According to r²SCAN, SrMoF6 (P312, no. 149) has a maximum atom-resolved spin moment of 1.282 μB.
According to GGA-PBEsol, YAg5 (F-43m) has a bulk modulus of 103 GPa.
According to PET-OMat-S (machine-learned potential), Zr4CSb2P (P-3m1) has a heat of formation of -0.93 eV/atom.
At the MACE-MPA-0 (machine-learned potential) level, HfNiGa (I4mm) shows a G_Hill of 52.06 GPa, an E_Hill of 137.9 GPa, a stiffness matrix element C11 of 162.1 GPa, a stiffness matrix element C12 of 112.2 GPa, a stiffness matrix element C13 of 107.9 GPa and a stiffness matrix element C33 of 203.3 GPa.
At the rSCAN level, RbHSe (P21/m, no. 11) (remark: doubtful: it includes the strain energy of another functional's geometry) shows a heat of formation of -0.81 eV/atom.
According to HSE, MgSc2SnO6 (R3, no. 146) (at 12 gigapascals) has a calculated energy gap of 6.03 eV.
At the GGA-PBEsol level, LuCoC2 (Amm2, no. 38) shows an atomic volume of 11.0 A^3/atom.
According to PBEsol on HSE06 bands + spin-orbit coupling, ordered Sn0.125Si0.875 (I-42m, no. 121) has a directionally averaged electron mobility at 300 K of 1337 cm²/(V s), a μn (⊥ c, T = 300 K) of 1330 cm²/(V s), an electron mobility along the c axis at 300 K of 1351 cm²/(V s), a hole mobility at 300 K averaged over x, y and z of 1498 cm²/(V s), a mobility of holes parallel to the basal plane at T = 300 K of 1537 cm²/(V s) and a c-axis μp at 300 K of 1420 cm²/(V s).
According to MS2, RbGaAsH (P3m1) has a calculated minimum vertical band gap of 1.247 eV.
According to PET-MAD-S 1.6 (machine-learned potential), YAgS2 (P-421m, no. 113) has a G_Hill of 33.10 GPa, an E_Hill of 85.84 GPa, a stiffness matrix element C11 of 111.1 GPa, a stiffness matrix element C12 of 56.81 GPa, a stiffness matrix element C13 of 48.80 GPa and a stiffness matrix element C33 of 103.7 GPa.
At the r²SCAN level, defect chalcopyrite CdAl2Se4 (I-4) (on the lattice of MgAl2Se4) shows a lowest ω_opt(Γ) (< 0 if imaginary) of 67.14 1/cm, a relative permittivity εr (electronic contribution, averaged over directions) of 5.584, a n∞ (orientational average) of 2.363 and a signed birefringence (nε − nω) of -0.020.
According to PBEsol+D3(BJ), CuAlO2 (Pna21) has a calculated minimum vertical band gap of 0.491 eV.
According to GGA-PBEsol, SrHgF4 (P4/mmm, no. 123) has an atomic volume of 15.1 A^3/atom.
At the GGA-PBEsol level, Lu3ScTe3O4 (Amm2, no. 38) shows a heat of formation of -2.52 eV/atom.
At the optB88-vdW level, Ni2PtCo (P4/mmm, no. 123) shows a DOS within ~0.2 eV of EF of 1.472 states/eV per atom, a mean Fermi speed of 2.534 10⁵ m/s, a spin polarization near EF of -71.78 % and a maximum atom-resolved spin moment of 1.799 μB.
According to PET-OMAD-S (machine-learned potential), Mg6IrRh2Cu3 (C2/m, no. 12) (at 3 gigapascals) (remark: without LO-TO splitting) has a top zone-centre optical mode of 356 1/cm.
At the GGA-PBEsol level, Rb4TeHI (I4mm, no. 107) shows an atomic volume of 39.5 A^3/atom.
At the GGA-PBEsol level, In3Ga3NPSb4 (Pmm2) shows a DOS within ~0.4 eV of EF of 0.141 states/eV per atom and a maximum zone-centre phonon frequency ω_max of the modelled cell of 502.0 1/cm.
At the HSE level, Mo2Ge (I4/mmm, no. 139) shows an atomic volume of 14.9 A^3/atom.
At the HSE level, ordered CdBeS1.5Se0.5 (Pmm2, no. 25) shows a calculated energy gap of 2.79 eV.
According to PET-OMAD-S (machine-learned potential), ordered CdS0.5Te0.5 (R-3m, no. 166) has a lowest ω_opt(Γ) (< 0 if imaginary) of 31.30 1/cm.
At the MS0 level, La2CdSi (Fm-3m, no. 225) shows a heat of formation of -0.38 eV/atom.
According to r2SCAN+rVV10, ordered WSe1.5Te0.5 (P3m1, no. 156) (biaxial ε∥ = +3%, (0001) plane) has a strain energy Es of 25.19 meV atom⁻¹ and an average in-plane stress (tensile positive) of 5.896 GPa.
At the PET-OMAD-S (machine-learned potential) level, ordered InP0.5As0.5 (P21/m, no. 11) shows an atomic volume of 27.0 A^3/atom.